First-principles data

GGA-PBEsol gives hexagonal NiCa6Sb2(10-10) (space group #189) (slab thickness = 21.4 Å) a surface energy per unit area of 0.61 J/m².